At the DFT (r2SCAN) level, the Ni$_{3}$Be$_{2}$Si$_{2}$(0001) surface (R3m, No. 160) (non-spin-polarized) shows a surface formation energy of 1.75 J m-2.
According to DFT (r2SCAN), the (0001) surface of CaMg2P2 (P-3m1) has a surface formation energy of 0.77 J m-2.
At the DFT-PBEsol level, the (01-12) surface of Cs6CdTl6Ge6 (R-3) (remark: perhaps lowered by a distortion) shows a surface formation energy of 0.16 J m-2.
At the DFT (r2SCAN) level, the B2 CoAl(211) surface (Pm$\bar{3}$m, No. 221) shows a surface formation energy of 2.72 J m-2.
According to DFT (r2SCAN), the SiTe$_{2}$O$_{8}$(11$\bar{1}$) surface (P2/c, No. 13) has a surface formation energy of 1.10 J m-2.
According to DFT (r2SCAN), the SrHf(BO$_{3}$)$_{2}$(10$\bar{1}$7) surface (R$\bar{3}$, No. 148) (remark: perhaps lowered by a distortion) has a surface formation energy of 0.83 J m-2.
According to DFT (r2SCAN), the (10-13) surface of ScV3B8 (P6/mmm) has a surface formation energy of 2.98 J m-2.
According to DFT (r2SCAN), the (110) surface of Ga4Bi3Sb (I-42m) has a surface formation energy of 0.44 J m-2.